First-principles data

compound & space group & system & functional & vacuum work function [eV] \\
\hline
C$_5$Sc$_4$(201) & Pbam, orthorhombic & outermost layer C, subsurface ScC & DFT (r2SCAN) & 2.90 \\
Lu6FeSb2 & P-62m & (0001) surface, ending in Lu3Fe over Lu3Sb2 & DFT (r2SCAN) & 3.06 \\
B19 AuTi(101) & - & outermost layer Ti, subsurface Ti & DFT (r2SCAN) & 3.78 \\
Bi$_2$CaO$_6$(001) & P4$_2$/mnm, tetragonal & outermost layer a half layer of CaO$_2$, subsurface Bi & DFT (r2SCAN) & 4.54 \\
copper disulphide (CuS$_2$) & Pnnm, orthorhombic & (100) slab, outermost layer S, subsurface Cu & DFT (r2SCAN) & 5.32 \\
Al$_2$Sn$_2$Sr$_3$(001) & Immm, orthorhombic & outermost layer Sr, subsurface Sn & DFT (r2SCAN) & 2.01 \\
Ge$_{13}$Ru$_4$Y$_3$(100) & Pm-3n, cubic & outermost layer YGe$_2$ (out of Y$_2$Ge$_5$), subsurface 2 Ge & DFT (r2SCAN) & 3.94 \\
NdCuIn & P-62m & (11-21) surface, ending in CuIn over Nd & DFT (r2SCAN) & 3.89 \\
Fe7SnN2 & P4/mmm & (101) surface, ending in Fe2N over 2 Fe & DFT (r2SCAN) & 4.07 \\
Al$_2$Mn(131) & Cmcm, orthorhombic & outermost layer Al2Mn, subsurface Al2Mn & DFT (r2SCAN) & 4.37 \\
O$_8$Ru$_2$Sr(0001) & R-3, rhombohedral & outermost layer O, subsurface 3 O & DFT (r2SCAN) & 5.75 \\
As$_2$BaCr$_2$(101) & I4/mmm, tetragonal & outermost layer a half layer of Ba, subsurface Cr & DFT (r2SCAN) & 2.51 \\
Al$_2$Au$_2$Sn(0001) & P6$_3$/mmc, hexagonal & outermost layer Sn, subsurface Au & DFT (r2SCAN) & 4.28 \\
ScZr2N3 & P-3m1 & (10-11) surface, ending in Zr over N and Sc & DFT (r2SCAN) & 3.14 \\
PSn$_3$Zr$_5$(0001) & P6$_3$/mcm, hexagonal & outermost layer Zr$_3$Sn$_3$, subsurface Zr$_2$P & DFT (r2SCAN) & 4.06 \\
L12 InMg$_3$(111) & - & outermost layer InMg3, subsurface InMg3 & DFT (r2SCAN) & 3.79 \\